According to r2SCAN + T-matrix and Boltzmann transport, a substitutional Mn impurity at the Al site in aluminium nitride (charge +2, 2 unpaired electrons, no free-carrier scattering, averaged over directions) (remark: this method missed its lab check on dopants that give free carriers; the defect's scattering is probably a little low; leaves out scattering by the defect's spin or reorientation) has a defect concentration for a 10% reduction in lattice thermal conductivity at room temperature of 9.6e+18 cm^-3 and a defect concentration for a 50% reduction in lattice thermal conductivity at room temperature of 1.4e+20 cm^-3.

At the PBEsol + Kubo-Greenwood level, antisite mixing between the sublattices of nickel monoaluminide (Pm-3m) (long-range order parameter 0.91, where 1 is ordered and 0 random, atoms at rest, averaged over directions) (remark: not checked against measurements) shows a residual (zero-temperature) resistivity of 15.6 μΩ cm.

According to DFT (PBEsol), Li<sub>4</sub>Ba<sub>3</sub>Bi<sub>4</sub> (Immm) (r2SCAN structure, axes a < b < c) (remark: without dispersion, so weakly bound layers or chains may lie too far apart) has a ⟨v<sub>F</sub>⟩ of 4.43 ×10⁵ m/s.

According to r2SCAN meta-GGA, an In atom (bonded to 6 O; 3.60 Å from the defect) at interstitial H (charge +1; as a hydroxyl; nearest metals In at 2.4 Å, In at 2.6 Å, Ga at 2.6 Å, Ga at 2.6 Å and Zn at 2.7 Å) in amorphous In-Ga-Zn-O (In:Ga:Zn = 3:2:1) (remark: not checked against measurements; a learned potential made the glass; without the cell's charged background, about 0.2 eV higher per unit of positive charge; with the core hole its sign may differ) has a ΔE<sub>B</sub>(In 1s, initial state) with respect to the pristine-film In average of -0.33 eV and an initial-state chemical shift of the In 1s XPS binding energy from the same atom's defect-free value of 0.07 eV.

At the ωB97M-V//ωB97X-D3(BJ) level, the gas-phase dissociation SnCl(NMe2)2⁺ → SnCl(NMe2) + NMe2⁺ (remark: not checked against measurements; a ground state's spin is unsure; the ion is taken intact, though it has a lower isomer) shows a 0 K dissociation energy of 2.51 eV.

According to RPBE on rescaled r2SCAN geometries (VASP), Ni substituting for Sc at the (111) coherent twin boundary in scandium trialuminide (Pm-3m) (a mirror twin, relative to its site in the bulk) (remark: not checked against measurements; the reference site may not be converged; a lower structure may be missing) has an E<sub>site</sub> at d = 0.0 Å from the fault center (next to 12 Al) of -0.107 eV and an E<sub>site</sub> at d = 2.3 Å from the fault center (next to 12 Al) of -0.193 eV.

According to r2SCAN+rVV10, a C atom (in C10H9Ru; bonded to 2 C and Ru, and to Ru of the surface) of reacted RuCp2 (split into C10H9Ru (on Ru) and H (on Ru)) on bare (0001)-oriented ruthenium surface (coverage 0.99 per nm²) (remark: other products may be lower) has a bond length d(C-C) of 1.45 Å, a bond distance R(C–Ru) of 2.29 Å, a length of the C-Ru bond to the substrate of 2.04 Å and a vertical position with respect to the top non-H surface atom prior to adsorption of 2.0 Å.

At the transition-state theory on rev-vdW-DF2//r2SCAN+rVV10 level, pentakis(dimethylamido)tantalum adsorbed on a full inhibitor layer of butanethiol (bound by BuSH → C4H9* + S* + ½ H2; 2.7 per nm²) on W (110), bare (1.48 nm² cell) (remark: not checked against measurements; with estimated vibrations) shows an E<sub>a</sub>(molecular desorption, 250 °C) in the Arrhenius rate law of 0.71 eV, a base-10 logarithm of the rate constant for desorption of the intact molecule in s⁻¹ at 150 °C of 11.2 and a base-10 logarithm of the rate constant for desorption of the intact molecule in s⁻¹ at 250 °C of 12.8.